First-principles data

According to PET-OMat-S (machine-learned potential), CoZn8 (P-62m, #189) has an elastic constant C44 of 13.74 GPa, a Poisson's ratio (Hill average) of 0.370, a longitudinal speed of sound in a polycrystal of 3.748 km/s, a transverse speed of sound in a polycrystal of 1.704 km/s and an elastic Debye temperature of 235.0 K. According to HISS, PoCl2 (P4/mmm, #123) (started as Pmmm) has an elastic constant C44 of -26.99 GPa and an energy relative to the P4/mmm structure of -1.18 meV/atom.